{"compound": "aqueous [BiCl2(H2O)6]⁺", "system": "dodecahedral, singlet", "method": "B3LYP-D4/C-PCM with no outer waters", "Bi–Cl bond distance [Å]": 2.640, "shortest bismuth–water bond length [Å]": 2.549, "Bi–H2O bond length (max) [Å]": 2.729}